Calculated properties

| compound | symmetry | system | functional | remark | result |
|---|---|---|---|---|---|
| aluminum | Fm-3m | free-standing 2.1 nm diameter [111] nanowire, 151 atoms/cell, 300 K, I ∥ wire axis, site-projected within atomic spheres | r²SCAN | the k-mesh may miscount a channel | relative contribution of under-coordinated atoms to the ballistic conductance 43.0 % |
| titanium nitride | Fm-3m | free-standing 2.96 nm thick (100) film, thickness 14 ML, temperature 300 K, current direction [011], resolved by atomic-sphere weights | r²SCAN | - | ballistic conductance projected onto layer 7 from the top (Ti + N), normalized to the total 7.2 % |
| molybdenum phosphide | P-6m2 | free-standing 1.12 nm thick (10-10) film, asymmetric slab of 8 atomic layers, P-terminated top surface, T = 300 K, transport along [0001], projected onto atomic spheres | r²SCAN | - | relative contribution of atomic layer 7 from the top (phosphorus) to the ballistic conductance 1.6 %; relative contribution of atomic layer 8 from the top (molybdenum) to the ballistic conductance 26.6 % |
| molybdenum disilicide | I4/mmm | free-standing 0.78 nm thick (001) film, 6 atomic layers thick, terminated on each side by Si 1.29 Å above the next Mo plane before relaxation, ordered top-side F adsorption at 9.7×10¹⁴ atoms/cm², [010] transport at 300 K, resolved by projection onto atom-centered spheres | r²SCAN | - | relative contribution of atomic layer 6 from the top (silicon) to the ballistic conductance 9.2 % |
| CoSi | P213 | free-standing 1.1 nm thick (100) film, 20 atomic layers, both faces Co/Si-terminated and cut 0.87 Å above the next Co/Si layer, with 5.2 F atoms/nm² adsorbed in an ordered layer on the top face, 300 K, current along the more conductive in-plane <100> axis, by projection on atomic spheres | r²SCAN | magnetic here, unlike the bulk, perhaps spuriously; functionals differ widely on its moments | relative contribution of atomic layer 18 from the top (silicon) to the ballistic conductance 1.9 %; relative contribution of atomic layer 19 from the top (silicon) to the ballistic conductance 1.5 %; relative contribution of atomic layer 20 from the top (cobalt) to the ballistic conductance 8.6 % |